We ran HSE06@PBE on a neutral Sb vacancy in L-SbOF (Pnma) (24-atom cell) and found that its computed gap between filled and empty levels is 1.463 eV, its net spin moment of the cell is 1 μB and its largest spin moment on one atom is 0.244 μB. When the point defect Sb<sub>Ge</sub> in ordered Sn<sub>0.5</sub>Ge<sub>0.25</sub>Si<sub>0.25</sub> (P-4m2) (12.5% Sb doping) is calculated with DFT (PBEsol), the computed gap between filled and empty levels is 0.000 eV. We ran DFT (PBEsol) on Sn<sub>3</sub>GeSi<sub>8</sub> (Cm) and found that its computed gap between filled and empty levels is 0.000 eV. When the point defect Cd<sub>Sc</sub> (site 1 of 2) in Sc<sub>2</sub>InAlN<sub>4</sub> (I-4m2) (substituted fraction x = 1/8) is calculated with WC, the computed gap between filled and empty levels is 0.000 eV.